[r²SCAN ΔSCF on r²SCAN+rVV10 geometries] pristine TiN(100), N atom (in H3N2; bonded to H and N, and to Ti of the surface) of the adsorbed product of the step N2H4 → NHNH2* + H* (N2H4 dissociates at a bond to H), coverage 0.86 per nm² (remark: not checked against measurements; the program warned about the relaxation's electronic state; the product may have lower forms): N 1s binding energy shift with respect to N bound to 2 H and another N in gaseous N2H4 (adsorbate-free surface's work function added) = -5.00 eV, initial-state component of the N 1s binding-energy shift with respect to N bonded to 2 H and another N in the free N2H4 molecule (vacuum-referenced by adding the adsorbate-free surface's work function) = -1.24 eV, core-hole relaxation part of the work-function-corrected ΔEB(N 1s) w.r.t. N attached to 2 H and N in gas-phase N2H4 (adsorbate-free surface's φ added) = -3.76 eV
[HSE06 ΔSCF on r²SCAN geometries] zincblende GaP (F-43m, #216), P-site O complexed with P-site N (O_P–N_P), charge +1, atom: N with 4 Ga at 1.96 to 2.09 Å, part of the defect (remark: such values missed their lab check; one k-point can split like atoms by about 0.3 eV): N 1s core-level binding energy shift relative to substitutional N on the P site in charge state 0 = 0.45 eV
[PBEsol ΔSCF on r²SCAN+rVV10 geometries] bare Pt(111) surface, N atom (in H3NSi3; bonded to 3 Si, and to Pt of the surface) of reacted trisilylamine (split into H3NSi3 (on Pt) and 6 × H (on Pt)), coverage 0.94 per nm² (remark: not checked against measurements; other products may be lower): N 1s BE shift from N with 3 bonded Si neighbors in SiH3(NSi2H6) vapor (WF of the adsorbate-free surface added) = -0.96 eV
[r²SCAN ΔSCF on r²SCAN+rVV10 geometries] bare m-HfO2(-111) surface, N atom (bonded to 2 N, and to Hf of the surface) of intact adsorbed benzotriazole, coverage 0.76 per nm² (remark: not checked against measurements; at best metastable, as a reacted form is lower; less sure, as electrons probably drifted into a level that the hole pulls down): core-level N 1s binding-energy shift (relative to N bonded to 2 N in gaseous benzotriazole) = 0.90 eV, final-state (screening) part of the N 1s shift (relative to N bonded to 2 N in gaseous benzotriazole) = -1.48 eV
[PBEsol ΔSCF on HSE06 geometries] Al2O3 film on the GaN(0001) substrate, N atom (bonded to 3 Ga at 1.83 to 1.84 Å; 2.1 Å from the defect's centre; 4.2 Å into the GaN from the interface at the Ga face (0001) of GaN) at a Ga vacancy (charge -3; 3.4 Å into the GaN from the interface at the Ga face (0001) of GaN) in a stack (remark: atoms' shifts narrowly missed their lab check; one small model of the interface; the glass has partly ordered; includes a wider rearrangement of the stack): EB(N 1s, with defect) − EB(N 1s, same atom without defect) = -2.33 eV, contribution of initial-state effects to the nitrogen 1s XPS shift compared with the same atom without the defect = -2.38 eV, final-state term of ΔEB(N 1s) relative to the same atom in the defect-free model = 0.05 eV
[r²SCAN ΔSCF on r²SCAN+rVV10 geometries] hydroxyl-covered hexagonal La2O3(0001) bearing 10.0 OH groups per square nanometer, N atom (in C6H17HfN2O; bonded to 2 C and Hf; accepting an H bond from O; one of 2 alike) of the adsorbed product of the step O-Hf(NEtMe)3* + H2O → O-Hf(NEtMe)2(OH)* + HNEtMe (earlier: Hf(NEtMe)4 binds at O-H and loses NEtMe as HNEtMe), coverage 0.83 per nm² (remark: not checked against measurements; one of several forms of this termination; the surface is metastable, as it has a lower form; the product may have lower forms; a little less sure, as it converged slowly): N 1s BE shift with respect to N attached to 2 C and one Hf in gas-phase tetrakis(ethylmethylamino)hafnium = -1.80 eV, ΔBE_final-state(N 1s) relative to N bonded to 2 C and Hf in TEMAHf(g) = -0.68 eV
[HSE06 ΔSCF] polar-oriented Al0.25Ga0.75N with Si3N4 overlayers, N atom (bonded to 4 Si at 1.75 to 1.93 Å; 2.1 Å from the defect's centre; 4.2 Å into the amorphous Si3N4 from the interface at the N face (000-1) of Al0.25Ga0.75N) at an N vacancy (charge +1; 4.0 Å into the amorphous Si3N4 from the interface at the N face (000-1) of Al0.25Ga0.75N) in a stack (remark: atoms' shifts narrowly missed their lab check; one small model of the interface): EB(N 1s, with defect) − EB(N 1s, same atom without defect) = 1.95 eV
[r²SCAN ΔSCF] wurtzite GaN (P6_3mc, #186), H interstitial defect complexed with Ga-site Cd (H_i–Cd_Ga), charge 0, atom: N with 1 H at 1.03 Å, 3 Ga at 1.99 to 2.00 Å and 1 Cd at 2.36 Å, 1.0 Å from the defect (remark: such values missed their lab check): N 1s core-level shift (CLS) referenced to the ideal bulk crystal = 0.93 eV, initial-state contribution to the N 1s core-level shift relative to the perfect crystal = 0.61 eV, screening contribution to the N 1s binding-energy shift with respect to the pristine crystal = 0.32 eV